{"compound": "CF adsorbed on the Ir (111) facet", "method": "rev-vdW-DF2", "q_ads (Bader) [e]": -0.34, "ΔΦ upon adsorption (1 adsorbate per 1.03 nm²) [eV]": 0.06, "harmonic ν_max of the adsorbate [cm⁻¹]": 1136}
{"compound": "CF2 adsorbed on amorphous SiO2 with 2.1 OSiMe3 and 2.1 OH per nm²", "system": "coverage 0.69 per nm², intact", "method": "r2SCAN+rVV10", "remark": "one small patch, and a learned potential made the glass; the surface is metastable, as it has a lower form; at best metastable, as a reacted form is lower in r2SCAN+rVV10", "adsorbate net charge from Bader analysis [e]": 0.01, "VL shift upon adsorption [eV]": -0.06}